DFT (r2SCAN) gives Li substituting for Cr in TaCr2 (Fd-3m) (6.25% Li) a unit-cell edge length a of 6.889 angstrom, an average distance from the dopant site to its 6 nearest neighbors of 2.469 angstrom and a volume change per atom of -0.224 %.
DFT (r2SCAN) predicts that a selenium-for-oxygen substitution in α-PbO2-type germanium dioxide (on 1 of 16 sublattice sites) has an energy of substitution of 7.08 eV.
HSEsol gives Zr3B4 (Immm) a calculated bandgap energy of 0.00 eV.
DFT (r2SCAN) predicts that an antimony-for-tantalum substitution (next to 6 C) in NbTaCN (P3m1) (on 1 of 12 sublattice sites) has a unit-cell edge length a of 3.034 angstrom, a cell length c of 16.54 angstrom, an average distance from the dopant site to its 6 nearest neighbors of 2.308 angstrom and a volume change per atom of 0.998 %.
DFT-PBEsol gives the neutral mercury vacancy in ZnHg3S4 (P-43m) (32-atom supercell, referenced to the pure elements) a defect formation enthalpy ΔH_f of 2.43 eV.
hybrid DFT (HSE06) gives a (11-20) film of AuCaAs (with a thickness of about 11 Å, orientation given in the ordered crystal's own axes) a WF of 3.84 eV.
EV93 gives the Bi2AuSb (10-10) surface (R-3m) (5.0 Å thick layer) a WF of 3.27 eV.
DFT (r2SCAN) gives a strontium-for-barium substitution in AgBaSeF (P4/nmm) (on 1 of 8 sublattice sites) a calculated widest DOS gap near the Fermi level E_F of 1.713 eV and a calculated E_LUMO − E_HOMO of 1.713 eV.
r2SCAN+rVV10 gives Mo substituting for Bi in Bi2CuO4 (P4/ncc) (1 in 8) (remark: not the ground state) an energy of substitution of 0.03 eV.
DFT (LDA) predicts that ZnMgSi2Sb2As2 (C2) has a V/N of 25.1 Å³ per atom.
PET-OMat-S (machine-learned potential) gives Ge substituting for B (site 2 of 2) in SrB4O7 (Pmn21) (1 in 16) (remark: doubtful: the cell isn't fully relaxed) an energy of substitution of 4.91 eV.
DFT (LDA) gives the neutral calcium vacancy in CaP2N4 (Cc) (28-atom host supercell) (remark: doubtful) a total spin moment per cell of 0.399 μ_B and a largest on-site spin moment of 0.087 μ_B.